Calculated properties

Formula & Case & Functional & Remark & A$_{iso}$(³¹P) [MHz] & ³¹P anisotropic hyperfine coupling constant b (A∥ = a + 2b) [MHz] \\
\hline
zinc-blende indium phosphide & selenium substituting for phosphorus complexed with an indium vacancy, charge -1, spin 1/2, about Cs symmetry, nucleus: P with 3 In at 2.55 Å, with the most spin & hybrid DFT (HSE06) & the isotropic part lacks core polarization & 285 & 239 \\
3C-gallium phosphide & sulfur substituting for phosphorus complexed with a gallium vacancy, charge -1, spin 1/2, about Cs symmetry, nucleus: P with 4 Ga at 2.36 to 2.41 Å, 3.98 Å from the atom with the most spin, mean of 2 alike & PBEsol on HSE06 geometries & the isotropic part lacks core polarization; in a test radical the isotropic part was over 25% off the all-electron value & 30.8 & 15.3 \\